{"formula": "trigonal MnTaGaC", "sg": "P-3m1", "xc": "HSE06", "remark": "doubtful", "lowest optical phonon at the zone centre (negative if imaginary) [cm⁻¹]": 73.59}
{"formula": "tetragonal BaSe2S", "sg": "P-421m", "xc": "PET-OMat-S (machine-learned potential)", "lowest optical phonon at the zone centre (negative if imaginary) [cm⁻¹]": 52.94}
{"formula": "α-tin(II) sulfide", "case": "+2.4% (010) biaxial strain, out-of-plane dimension fixed", "xc": "PET-OMat-S (machine-learned potential)", "lowest optical phonon at the zone centre (negative if imaginary) [cm⁻¹]": 25.91}
{"formula": "tetragonal HfZrMo2Si2", "sg": "I4mm", "xc": "PBEsol", "lowest optical phonon at the zone centre (negative if imaginary) [cm⁻¹]": 115.4}
{"formula": "Nb2VAu2", "sg": "I4/mmm", "xc": "PBEsol", "lowest optical phonon at the zone centre (negative if imaginary) [cm⁻¹]": 92.27, "resistivity from phonons at 300 K (in the basal plane) [μΩ cm]": 32.07, "resistivity from phonons at 300 K (along c) [μΩ cm]": 51.97, "electron-phonon coupling constant λ": 0.592, "electrons' mean free path at 300 K [nm]": 3.464}
{"formula": "NiAuAgIn2", "sg": "P3m1", "xc": "PBEsol", "lowest optical phonon at the zone centre (negative if imaginary) [cm⁻¹]": 61.99}
{"formula": "hexagonal Pd3Cu2In", "sg": "P-6m2", "xc": "PBEsol", "lowest optical phonon at the zone centre (negative if imaginary) [cm⁻¹]": 47.72}
{"formula": "rhombohedral YInSe2", "sg": "R3m", "xc": "HSE06", "lowest optical phonon at the zone centre (negative if imaginary) [cm⁻¹]": 41.02}
{"formula": "beta-platinum(IV) oxide", "sg": "Pnnm", "case": "ε_[001] = -1.5%, uniaxial", "xc": "PBEsol", "lowest optical phonon at the zone centre (negative if imaginary) [cm⁻¹]": 178.9}
{"formula": "trigonal BaMgCu2P2", "sg": "P-3m1", "xc": "PBEsol", "lowest optical phonon at the zone centre (negative if imaginary) [cm⁻¹]": 77.69}
{"formula": "tetragonal Ag2TeI4", "sg": "I4/m", "case": "under biaxial strain of +1.6% in the (100) plane", "xc": "AM05", "lowest optical phonon at the zone centre (negative if imaginary) [cm⁻¹]": 30.68}
{"formula": "Sr3Y2Ag2O5Se2", "sg": "I4/mmm", "xc": "SevenNet-l3i5 (machine-learned potential)", "lowest optical phonon at the zone centre (negative if imaginary) [cm⁻¹]": -118.5}